Simulation summary

- surface-fluorinated wurtzite ZnO(101̄0), θ(F) = 11.9 nm⁻², ligand transfer F* + AlF(CH3)2 → CH3* + AlF2(CH3), which hands CH3 to a top Zn atom (originally bonded to 4 F and 1 O), periodic surface cell, 1.34 nm² in area: r²SCAN+rVV10 (remark: the surface is metastable, as it has a lower form) Bader charge of the reacting Zn atom at the transition state 1.32 e, Bader charge of the reacting F atom at the transition state -0.89 e, Bader charge of the reacting Al atom at the transition state 2.51 e, Bader charge of the reacting C atom at the transition state -0.57 e